Simulation summary

ZrK2F6 [P-62m] by GGA-PBEsol -> elastic tensor component C33 131.8 GPa, elastic tensor component C44 18.50 GPa, Poisson's ratio (Hill) 0.298, speed of sound (longitudinal, polycrystalline) 4.834 km/s, speed of sound (shear waves, polycrystal) 2.593 km/s, Debye temperature from elastic constants 360.0 K
Sc5SeO4 [R-3m] by GGA-PBEsol -> elastic tensor component C33 254.4 GPa, elastic tensor component C44 102.2 GPa, Poisson's ratio (Hill) 0.261, speed of sound (longitudinal, polycrystalline) 7.502 km/s, speed of sound (shear waves, polycrystal) 4.268 km/s, Debye temperature from elastic constants 611.7 K
Al4Ni5W [P4/mmm] by GGA-PBEsol -> elastic tensor component C33 231.9 GPa, elastic tensor component C44 144.8 GPa, Poisson's ratio (Hill) 0.302, speed of sound (longitudinal, polycrystalline) 6.179 km/s, speed of sound (shear waves, polycrystal) 3.291 km/s, Debye temperature from elastic constants 479.2 K
W3VNb2 [P4/mmm] by GGA-PBEsol -> elastic tensor component C33 404.9 GPa, elastic tensor component C44 56.24 GPa, Poisson's ratio (Hill) 0.362, speed of sound (longitudinal, polycrystalline) 5.059 km/s, speed of sound (shear waves, polycrystal) 2.350 km/s, Debye temperature from elastic constants 314.5 K